Computed values

Formula	Case	Method	Remark	Shift of the vacuum level from the unmodified surface, relative to the potential deep in the slab [eV]
AlN(0001) with 4.0 × 10¹⁴ HCl/cm² adsorbed on an initial termination of 75% Al–NH2 and 25% Al–NH3	1.00 nm² surface cell	RPBE//r²SCAN+rVV10	the polar slab has an unscreened field	0.95